DFT results

LDA gives a sheet of InGa3Se4 (space group Cm) (2 layers) a hole mass (harmonic mean over directions) of 2.319 m_e.
PBE+D3(BJ) predicts that Ga3Te2S (space group C2/m) has a hole mass (harmonic mean over directions) of 0.383 m_e.
GLLB-SC predicts that orthorhombic ordered GaAs₀.₈Sb₀.₂ (space group #44) has a hole mass (harmonic mean over directions) of 0.066 m_e.
r²SCAN gives triclinic Zn₂Cd₅Mg₃S₆Se₄ (space group #1) a hole mass (harmonic mean over directions) of 0.704 m_e and an energy of mixing from Cd4ZnS3Se2 and Mg4ZnS3Se2 in the Imm2 structure of -2.047 meV/atom.